{"formula": "Hf2ZrSe4Te2", "sg": "C2/m", "xc": "PBE+D3(BJ)", "shortest center-to-vertex distance in the Hf coordination polyhedron [Å]": 2.655, "first-shell Hf bond distance (max.) [Å]": 2.881}
{"formula": "HfPtS2Se2", "sg": "Pm", "xc": "PBE+D3(BJ)", "shortest center-to-vertex distance in the Hf coordination polyhedron [Å]": 2.489, "first-shell Hf bond distance (max.) [Å]": 2.720}
{"formula": "Hf3C2N", "sg": "C2/m", "xc": "r²SCAN", "shortest center-to-vertex distance in the Hf coordination polyhedron [Å]": 2.273, "first-shell Hf bond distance (max.) [Å]": 2.324}
{"formula": "ordered HfS1.2Se0.8", "sg": "Cm", "xc": "PBE+D3(BJ)", "shortest center-to-vertex distance in the Hf coordination polyhedron [Å]": 2.529, "first-shell Hf bond distance (max.) [Å]": 2.674}
{"formula": "CaHfRu4Ge4", "sg": "C2/m", "xc": "GGA-PBE", "shortest center-to-vertex distance in the Hf coordination polyhedron [Å]": 3.152, "first-shell Hf bond distance (max.) [Å]": 3.591}
{"formula": "ordered Hf0.2Zr0.8N", "sg": "C2/m", "xc": "GGA-PBE", "shortest center-to-vertex distance in the Hf coordination polyhedron [Å]": 2.255, "first-shell Hf bond distance (max.) [Å]": 2.255}
{"formula": "HfGeSi2O8", "sg": "Pm", "xc": "GGA-PBEsol", "shortest center-to-vertex distance in the Hf coordination polyhedron [Å]": 2.003, "first-shell Hf bond distance (max.) [Å]": 2.099}
{"formula": "HfTiO4", "sg": "C2/m", "xc": "GGA-PBEsol", "shortest center-to-vertex distance in the Hf coordination polyhedron [Å]": 2.010, "first-shell Hf bond distance (max.) [Å]": 2.123}
{"formula": "HfZrGe2O8", "sg": "P2", "xc": "r²SCAN", "shortest center-to-vertex distance in the Hf coordination polyhedron [Å]": 2.032, "first-shell Hf bond distance (max.) [Å]": 2.079}
{"formula": "HfTaC2", "sg": "Pm", "xc": "r²SCAN", "shortest center-to-vertex distance in the Hf coordination polyhedron [Å]": 2.282, "first-shell Hf bond distance (max.) [Å]": 2.308}
{"formula": "ordered Hf0.5Ti0.5Se2", "sg": "C2/m", "xc": "PBE+D3(BJ)", "shortest center-to-vertex distance in the Hf coordination polyhedron [Å]": 2.641, "first-shell Hf bond distance (max.) [Å]": 2.642}
{"formula": "HfTiMo2", "sg": "P2/m", "xc": "GGA-PBEsol", "shortest center-to-vertex distance in the Hf coordination polyhedron [Å]": 2.730, "first-shell Hf bond distance (max.) [Å]": 3.221}